First-principles data

formula & space group & system & functional & result & experiment \\
\hline
TaAcO$_{4}$ & #36 & - & DFT (r2SCAN) & density 9.18 g/cm³; energy above competing phases -86 meV/atom; cohesive energy 7.34 eV/atom & - \\
h-RuScSi & - & - & DFT (PBEsol) & density 6.40 g/cm³; energy above competing phases -98 meV/atom; states at Fermi level 0.29 per eV per atom & - \\
BaTi6O13 & P-1 & - & DFT (r2SCAN) & density 3.93 g/cm³; energy above competing phases 25 meV/atom; cohesive energy 6.69 eV/atom & - \\
Zn$_{3}$Nb & #139 & - & DFT (r2SCAN) & density 7.90 g/cm³; cohesive energy 2.62 eV/atom; states at Fermi level 0.52 per eV per atom & - \\
TaInSe$_{2}$ & #187 & - & DFT (r2SCAN) & density 8.15 g/cm³; energy above competing phases 32 meV/atom; cohesive energy 4.57 eV/atom; states at Fermi level 0.49 per eV per atom & - \\
SnS$_{2}$ (stannic sulfide) & #14 & - & rev-vdW-DF2 & density 3.72 g/cm³; energy above competing phases 117 meV/atom & SnS2 (berndtite (beta), P-3m1): density 4.46 g/cm³ \\
HgLiAsO$_{4}$ & #5 & - & DFT (r2SCAN) & density 5.60 g/cm³; cohesive energy 3.67 eV/atom & - \\
Mg$_{2}$P$_{2}$Se$_{6}$ & #12 & - & r²SCAN+rVV10 & density 4.03 g/cm³; energy above competing phases -93 meV/atom; cohesive energy 3.42 eV/atom & - \\
LaNi3B & Imma & - & r²SCAN+rVV10 & density 7.64 g/cm³; energy above competing phases -31 meV/atom; cohesive energy 5.48 eV/atom; states at Fermi level 0.53 per eV per atom & - \\
Ni$_{3}$Sc$_{2}$Ge$_{5}$ & #72 & NM calculation & DFT (r2SCAN) & density 6.80 g/cm³; cohesive energy 4.64 eV/atom; states at Fermi level 0.264 per eV per atom & - \\
Pa$_{15}$PrN$_{16}$ & #229 & - & DFT (PBEsol) & density 13.39 g/cm³; energy above competing phases 13 meV/atom; states at Fermi level 0.61 per eV per atom & - \\
Ti$_{3}$FeRbO$_{8}$ & #8 & - & r²SCAN+U & density 4.41 g/cm³; energy above competing phases 14 meV/atom & - \\